Computed values

* La3Au2Ag3 (space group P-62m): PET-MAD-S 1.6 (machine-learned potential) elastic constant C44 23.54 GPa, Poisson's ratio (Hill average) 0.347, longitudinal speed of sound in a polycrystal 3.089 km/s, transverse speed of sound in a polycrystal 1.493 km/s, elastic Debye temperature 169.5 K
* (1 0 0) Pt3Cu4 surface (space group I4/mmm), 4.1 Å slab: r2SCAN+SOC (remark: doubtful: it includes the strain energy of another functional's geometry) surface energy 2.00 J/m²
* (0 1 0) Hg2Zn3Se4Te surface (space group Imm2), 8.4 Å slab: GAM electron affinity 4.15 eV
* Ca2SnO4 (space group Pbam), vanadium dopant on a Sn site, sublattice concentration 1/4: HISS theoretical widest gap near the Fermi level 4.821 eV, theoretical gap between filled and empty levels 4.821 eV, net spin moment of the cell 1 μB, largest spin moment on one atom 0.859 μB [measured: undoped Ca2SnO4 (Pbam): band gap 5.05 eV]
* (0 0 1) CaInF6 surface (space group Fm-3m), 12.9 Å slab: DFT (PBEsol) surface energy 0.26 J/m²
* Zr2InS4 (space group P2/m), neutral Zr monovacancy (VZr) (site 1 of 2), 28-site supercell, all Δμ = 0 relative to the elemental phases: vdW-DF-cx (remark: doubtful: it includes the strain energy of another functional's geometry) formation energy 4.24 eV
* MgSnC2O6 (space group R-3), neutral C monovacancy (VC), cell size N_atoms = 40: DFT (PBEsol) theoretical widest gap near the Fermi level 2.710 eV, theoretical gap between filled and empty levels 0.604 eV
* Cr4SnS8 (space group F-43m): MACE-MPA-0 (machine-learned potential) lowest optical phonon at the zone centre (negative if imaginary) 83.95 cm⁻¹